Calculations on BiIn3O6 (R3) (+2% biaxial strain in the (11-20) plane, other dimensions held) with PBEsol yield a nearest-neighbor distance averaged over all atoms of 2.186 Å, a shortest bond length from O to its first coordination sphere of 2.143 Å and a longest O–X distance (X = first-shell neighbor) of 2.458 Å. Calculations on CuPt3 (Pmmm) (uniaxial [001] strain of +2.4%, laterally clamped) with PBE yield a nearest-neighbor distance averaged over all atoms of 2.744 Å, a shortest bond length from Pt to its first coordination sphere of 2.729 Å and a longest Pt–X distance (X = first-shell neighbor) of 2.886 Å. Calculations on SrBaGe2S6 (P-6m2) (with the lattice vectors of BaSrHf2S6) with PBEsol yield a nearest-neighbor distance averaged over all atoms of 2.602 Å and a Ge-site bond length averaged over the 6 nearest neighbours of 2.413 Å. With PBEsol, we obtain for Al3NPAs (P3m1) (under uniaxial strain of +2.4% in the [0001] direction) (remark: doubtful: the k-mesh, or the interpolation on it, may be too coarse) a nearest-neighbor distance averaged over all atoms of 2.155 Å, a shortest bond length from P to its first coordination sphere of 2.298 Å and a longest P–X distance (X = first-shell neighbor) of 2.386 Å. Calculations on AlGa2TiP4 (Pm) (with the lattice vectors of InGa2AlP4) with PBE yield a nearest-neighbor distance averaged over all atoms of 2.425 Å and a Ti-site bond length averaged over the 4 nearest neighbours of 2.444 Å. With LDA, we obtain for InSc2N3 (P-3m1) (ε_biax = +3% in the (0001) plane, all other strains zero) a nearest-neighbor distance averaged over all atoms of 2.272 Å, a shortest bond length from N to its first coordination sphere of 2.253 Å and a longest N–X distance (X = first-shell neighbor) of 2.333 Å. Calculations on a sheet of HfSeTe with PBEsol yield a nearest-neighbor distance averaged over all atoms of 2.738 Å, a geometric thickness (center to center of the outermost atoms) of 3.513 Å, an a-axis length of 3.719 Å and a Hf-site bond length averaged over the 6 nearest neighbours of 2.778 Å. With rev-vdW-DF2, we obtain for Zr2S3Se (P3m1) (on the lattice of Sn2S3Se) a nearest-neighbor distance averaged over all atoms of 2.596 Å and a Zr-site bond length averaged over the 6 nearest neighbours of 2.608 Å. With PBEsol, we obtain for NbHfO4 (Pc) (with the lattice vectors of HfVO4) a nearest-neighbor distance averaged over all atoms of 1.979 Å and a Nb-site bond length averaged over the 6 nearest neighbours of 1.991 Å. With rev-vdW-DF2, we obtain for VSeTe (P-3m1) (with the lattice vectors of MoSeTe) a nearest-neighbor distance averaged over all atoms of 2.557 Å and a V-site bond length averaged over the 6 nearest neighbours of 2.595 Å. With r²SCAN, we obtain for Al8ZrBa (C2/m) (uniaxial [010] strain of +3.6%, laterally clamped) a nearest-neighbor distance averaged over all atoms of 2.724 Å, a shortest bond length from Al to its first coordination sphere of 2.601 Å and a longest Al–X distance (X = first-shell neighbor) of 3.313 Å. With PBEsol, we obtain for GaIn2As3 (I-4m2) (ε_biax = +2.4% in the (001) plane, all other strains zero) a nearest-neighbor distance averaged over all atoms of 2.598 Å, a shortest bond length from Ga to its first coordination sphere of 2.538 Å and a longest Ga–X distance (X = first-shell neighbor) of 2.538 Å. Calculations on SrZrPd2Bi2 (R3m) (on the lattice of SrZrPd2Sb2) with PBEsol yield a nearest-neighbor distance averaged over all atoms of 2.747 Å and a mean radius of the first coordination shell around the bismuth site of 2.774 Å. Calculations on Cu2AsCl (P3m1) (ε_biax = +2% in the (0001) plane, all other strains zero) with PBEsol yield a nearest-neighbor distance averaged over all atoms of 2.378 Å, a shortest bond length from Cl to its first coordination sphere of 2.270 Å and a longest Cl–X distance (X = first-shell neighbor) of 2.500 Å. With PBEsol, we obtain for NiLi (Pm-3m) (remark: doubtful) a nearest-neighbor distance averaged over all atoms of 2.416 Å and a Ni-site bond length averaged over the 8 nearest neighbours of 2.416 Å. Calculations on TiSi2C3 (P3m1) (ε_biax = -2.25% in the (0001) plane, all other strains zero) with PBEsol yield a nearest-neighbor distance averaged over all atoms of 1.885 Å, a shortest bond length from Ti to its first coordination sphere of 1.947 Å and a longest Ti–X distance (X = first-shell neighbor) of 2.056 Å. Calculations on a nanosheet of GeSSe (strained +2% along both in-plane axes) with PBE yield a nearest-neighbor distance averaged over all atoms of 2.517 Å, a geometric thickness (center to center of the outermost atoms) of 2.873 Å, a shortest bond length from Ge to its first coordination sphere of 2.490 Å and a longest Ge–X distance (X = first-shell neighbor) of 2.571 Å. With r²SCAN, we obtain for TlSe-type TlInTe2 (I4/mcm) (on the lattice of TlInSe2) a nearest-neighbor distance averaged over all atoms of 2.949 Å and a Te-site bond length averaged over the 2 nearest neighbours of 2.785 Å. With PBE, we obtain for HfSiO4 (Cmmm) (with the lattice vectors of TiSiO4) a nearest-neighbor distance averaged over all atoms of 1.801 Å and a Hf-site bond length averaged over the 6 nearest neighbours of 2.007 Å. With PBE, we obtain for ZnMgO2 (R-3m) (ε_biax = +2% in the (0001) plane, all other strains zero) a nearest-neighbor distance averaged over all atoms of 2.166 Å, a shortest bond length from Zn to its first coordination sphere of 2.187 Å and a longest Zn–X distance (X = first-shell neighbor) of 2.197 Å. With PBE, we obtain for AsSe (Fm-3m) (with the lattice vectors of AsTe) a nearest-neighbor distance averaged over all atoms of 2.967 Å and a Se-site bond length averaged over the 6 nearest neighbours of 2.967 Å. With r²SCAN, we obtain for Pb4GeSn3 (P2) (+2% uniaxial strain along [001], other dimensions held) a nearest-neighbor distance averaged over all atoms of 2.825 Å, a shortest bond length from Pb to its first coordination sphere of 2.806 Å and a longest Pb–X distance (X = first-shell neighbor) of 2.990 Å. Calculations on Zn2SSe (P3m1) (uniaxial [11-20] strain of +1.5%, laterally clamped) with PBE yield a nearest-neighbor distance averaged over all atoms of 2.400 Å, a shortest bond length from Zn to its first coordination sphere of 2.368 Å and a longest Zn–X distance (X = first-shell neighbor) of 2.497 Å. With PBEsol, we obtain for FeB-type TiSi (ε_biax = +3% in the (010) plane, all other strains zero) a nearest-neighbor distance averaged over all atoms of 2.510 Å, a shortest bond length from Ti to its first coordination sphere of 2.598 Å and a longest Ti–X distance (X = first-shell neighbor) of 2.824 Å. With PBE, we obtain for RuNiAl2 (P4/mmm) (+3% biaxial strain in the (001) plane, other dimensions held) a nearest-neighbor distance averaged over all atoms of 2.608 Å, a shortest bond length from Al to its first coordination sphere of 2.604 Å and a longest Al–X distance (X = first-shell neighbor) of 3.092 Å. Calculations on Ga4Sb3Bi (P-43m) (ε_biax = +2.4% in the (001) plane, all other strains zero) with PBE yield a nearest-neighbor distance averaged over all atoms of 2.753 Å, a shortest bond length from Ga to its first coordination sphere of 2.746 Å and a longest Ga–X distance (X = first-shell neighbor) of 2.800 Å. Calculations on IrRu3O8 (P2/m) (shear strain of +3% between the [100] and [001] directions) with PBE yield a nearest-neighbor distance averaged over all atoms of 1.957 Å, a shortest bond length from Ir to its first coordination sphere of 1.993 Å and a longest Ir–X distance (X = first-shell neighbor) of 1.999 Å. With PBE, we obtain for GeSn5N8 (Pm) (ε_biax = +3% in the (001) plane, all other strains zero) a nearest-neighbor distance averaged over all atoms of 2.026 Å, a shortest bond length from Ge to its first coordination sphere of 1.880 Å and a longest Ge–X distance (X = first-shell neighbor) of 2.012 Å. Calculations on a sheet of WMoSe4 with LDA yield a nearest-neighbor distance averaged over all atoms of 2.501 Å, a geometric thickness (center to center of the outermost atoms) of 3.318 Å, an a-axis length of 3.243 Å, a b-axis lattice constant of 5.618 Å and a Se-site bond length averaged over the 3 nearest neighbours of 2.502 Å. With PBE, we obtain for AuCoMoTi (P4mm) (ε_biax = +1.6% in the (001) plane, all other strains zero) a nearest-neighbor distance averaged over all atoms of 2.651 Å, a shortest bond length from Au to its first coordination sphere of 2.760 Å and a longest Au–X distance (X = first-shell neighbor) of 3.217 Å. With PBE, we obtain for a sheet of GaSe (+1% uniaxial strain along a shortest lattice vector) a nearest-neighbor distance averaged over all atoms of 2.483 Å, a geometric thickness (center to center of the outermost atoms) of 4.808 Å, a shortest bond length from Ga to its first coordination sphere of 2.470 Å, a longest Ga–X distance (X = first-shell neighbor) of 2.503 Å and a resulting in-plane strain in the transverse direction of -0.230 %. Calculations on Ga2SeS (P-6m2) with PBE+D3(BJ) yield a nearest-neighbor distance averaged over all atoms of 2.417 Å, an a-axis length of 3.694 Å and a Ga-site bond length averaged over the 4 nearest neighbours of 2.428 Å.